Computed values

Task: estimate the GGA-PBEsol result for orthorhombic NaIn2I3 (#71).
Answer: static dielectric constant 17

Q: What does r²SCAN+D3(BJ) give for Rb2SeO2F4 (I4/m) (on the lattice of Rb2TeO2F4) (remark: doubtful)?
A: The static dielectric constant is 6.